{"formula": "α-cristobalite SiO₂(101) with a single-silanol density of 4.9 nm⁻²", "case": "band of the Ru-C stretch of CH bonded to two C and Ru (one mode per cell) at the reacting site after the step O-H* + RuCp2 → O-Ru(C5H5)* + CpH, lateral cell size 1.6 nm²", "xc": "rev-vdW-DF2", "remark": "such values missed their lab check in r2SCAN+rVV10; the product may have lower forms; less sure, as it couples to atoms that were held", "harmonic normal-mode frequency [cm^-1]": 447}
{"formula": "Si", "case": "Hᵢ-Pt_Si complex, charge +1, Cs symmetry, local vibrational mode: the 2nd highest of 2, mainly a stretch of Si-H", "xc": "r2SCAN", "remark": "the structure may be metastable in r2SCAN; may depend on the cell's size and k-points", "mode frequency (harmonic) [cm^-1]": 911, "harmonic vibrational frequency of the deuterated defect (H → D) [cm^-1]": 663, "wavenumber ν̃ in the harmonic approximation (Si-30 replacing one Si-28 atom 1.77 Å away from the defect's H) [cm^-1]": 909}
{"formula": "β-Si3N4(0001) with 6.0 NH2 and 6.0 NH per nm²", "case": "loss peak (mostly the scissor of NH2 bonded to Si) in the infrared difference spectrum (after less before, reacting groups only, field normal to the surface, 20 cm-1 line width) of the step N-H* + SiMe2(NMe2)2 → N-SiMe2(NMe2)* + HNMe2, 1.5 nm² cell", "xc": "r2SCAN+rVV10", "remark": "such values missed their lab check in r2SCAN+rVV10; the product may have lower forms", "harmonic normal-mode frequency [cm^-1]": 1530}